First-principles data

Sc3Ni7P4 (C2/m), neutral Ni vacancy (site 4 of 4), 28-atom cell, from the pure elements by r²SCAN+rVV10 => defect formation energy 1.33 eV
CaIn5O8 (calcium indium oxide) (F-43m), V_O^{×} (next to 1 Ca and 3 In), vs. pure elements, 56 atoms/cell by DFT (LDA) (remark: doubtful: it includes the strain energy of another functional's geometry) => defect formation energy 4.80 eV
GaB4P5 (R3m), Li_i^{×}, vs. pure elements, 30 atoms/cell by DFT (r2SCAN) => defect formation energy 1.21 eV
RbK2SbBr6 (R3), V_Sb^{×}, vs. pure elements, 40 atoms/cell by AM05 (remark: doubtful: it includes the strain energy of another functional's geometry) => defect formation energy 5.23 eV
W-Mo compound W2Mo5 (I4/mmm), W_Mo^{×} (next to 8 Mo), supercell size: 35 atoms, chemical potential limit: Mo-rich by DFT (r2SCAN) => defect formation energy 0.01 eV
Zn3Al2Te6 (zinc aluminum telluride) (R3), V_Te^{×} (site 3 of 4), vs. pure elements, 33 atoms/cell by DFT (PBEsol) => defect formation energy 2.43 eV
Ge13C (I-4m2), V_Ge^{×} (site 6 of 7), supercell size: 28 atoms, chemical potential limit: C-rich by MACE-MPA-0 (machine-learned potential) => defect formation energy 1.64 eV
Ti2Mo4Si5 (titanium molybdenum silicide) (C2/c), V_Mo^{×} (8-fold site), vs. pure elements, 44 atoms/cell by DFT (PBEsol) (remark: doubtful: it relaxed to a cell whose proportions differ from the given one's by over 8%) => defect formation energy 0.93 eV
Au-Ag-Al compound Au2AgAl (P4/mmm), V_Ag^{×}, vs. pure elements, 32 atoms/cell by SCAN+rVV10 (remark: doubtful: it includes the strain energy of another functional's geometry) => defect formation energy 0.98 eV
HfSnS2Te2 (P-3m1), Sn_Hf^{×}, vs. pure elements, 24 atoms/cell by DFT (LDA) (remark: doubtful: it includes the strain energy of another functional's geometry) => defect formation energy 2.91 eV
NbW7 (R-3m), neutral W-on-Nb antisite, 32-atom cell, Nb-rich by DFT (PBEsol) => defect formation energy 0.30 eV
In3Ga3As2Sb4 (P3m1), As_In^{×} (site 3 of 3), vs. pure elements, 36 atoms/cell by DFT (LDA) (remark: doubtful: it includes the strain energy of another functional's geometry) => defect formation energy 1.56 eV
TiSbSe4, V_Sb^{×} in a sheet, vs. pure elements, 36 atoms/cell by vdW-DF3-opt1 (remark: doubtful: it includes the strain energy of another functional's geometry) => defect formation energy 1.72 eV
RaPdO3 (radium palladium oxide) (P63mc), V_Pd^{×}, vs. pure elements, 30 atoms/cell by DFT (LDA) (remark: doubtful: it includes the strain energy of another functional's geometry) => defect formation energy 5.21 eV
Lu3AlO6 (lutetium aluminum oxide) (R-3), V_Al^{×} (site 2 of 2), vs. pure elements, 40 atoms/cell by DFT (r2SCAN) => defect formation energy 13.10 eV
Ag-Al compound Ag4Al3 (P1), V_Ag^{×} (site 3 of 4), supercell size: 28 atoms, chemical potential limit: Al-rich by DFT (r2SCAN) => defect formation energy 0.59 eV